Q: What does r²SCAN+rVV10 give for trimethylamine adsorbed on pristine Mo(110) (1.12 nm² cell)?
A: The change in the cell's dipole moment on adsorption (positive if its positive end points outward) is 0.63 e Å, the change in work function on adsorption is -1.03 eV, the zero-point correction to the adsorption energy is 0.04 eV and the harmonic entropy of adsorption (250 °C, 1 bar) is -162 J/(mol K).

Q: What does r²SCAN+rVV10 give for dicarbonyl(methylcyclopentadienyl)(nitrosyl)molybdenum adsorbed on amorphous SiO2 with 4.1 OH per nm² (1.45 nm² cell) (remark: one patch of a glass that a learned potential made; the slab has a lower form)?
A: The change in the cell's dipole moment on adsorption (positive if its positive end points outward) is 0.32 e Å, the zero-point correction to the adsorption energy is 0.05 eV and the harmonic entropy of adsorption (250 °C, 1 bar) is -217 J/(mol K).

Q: What does r²SCAN+rVV10 give for MoO2Cl2 adsorbed on Ru(0001) with O adatoms occupying 25% of the hcp hollow sites in a (2×2) array (1.01 nm² cell)?
A: The change in the cell's dipole moment on adsorption (positive if its positive end points outward) is -0.24 e Å, the change in work function on adsorption is 0.42 eV, the zero-point correction to the adsorption energy is -0.01 eV and the harmonic entropy of adsorption (250 °C, 1 bar) is -188 J/(mol K).

Q: What does r²SCAN+rVV10 give for MoF6 adsorbed on amorphous Al2O3 with 7.2 F per nm² (1.11 nm² cell) (remark: a lower, reacted state exists; includes a rearrangement of the surface; one patch of a glass that a learned potential made; the slab has a lower form)?
A: The change in the cell's dipole moment on adsorption (positive if its positive end points outward) is -0.11 e Å, the zero-point correction to the adsorption energy is 0.06 eV and the harmonic entropy of adsorption (250 °C, 1 bar) is -191 J/(mol K).

Q: What does r²SCAN+rVV10 give for methanesulfonic acid adsorbed on a-HfO2 slab with 6.7 surface OH per nm² (1.19 nm² cell) (remark: one patch of a glass that a learned potential made)?
A: The change in the cell's dipole moment on adsorption (positive if its positive end points outward) is -0.26 e Å, the zero-point correction to the adsorption energy is 0.02 eV and the harmonic entropy of adsorption (250 °C, 1 bar) is -185 J/(mol K).

Task: estimate the r²SCAN+rVV10 result for diethyl sulfide adsorbed on bare Cu(111) (0.88 nm² cell).
Answer: change in the cell's dipole moment on adsorption (positive if its positive end points outward) 0.78 e Å, change in work function on adsorption -1.58 eV, zero-point correction to the adsorption energy 0.00 eV and harmonic entropy of adsorption (250 °C, 1 bar) -161 J/(mol K)

Q: What does r²SCAN+rVV10 give for HfI4 adsorbed on amorphous WO3 slab with a surface OH density of 4.1 per nm², modeling the native oxide on tungsten (1.46 nm² cell) (remark: one patch of a glass that a learned potential made)?
A: The change in the cell's dipole moment on adsorption (positive if its positive end points outward) is -0.16 e Å, the zero-point correction to the adsorption energy is 0.01 eV and the harmonic entropy of adsorption (250 °C, 1 bar) is -192 J/(mol K).

Q: What does r²SCAN+rVV10 give for 3-hexyne adsorbed on OH- and NH-terminated β-Si3N4(0001) (6.0 OH/nm², 6.0 NH/nm²) (1.50 nm² cell) (remark: the slab has a lower form)?
A: The change in the cell's dipole moment on adsorption (positive if its positive end points outward) is 0.43 e Å, the zero-point correction to the adsorption energy is 0.03 eV and the harmonic entropy of adsorption (250 °C, 1 bar) is -166 J/(mol K).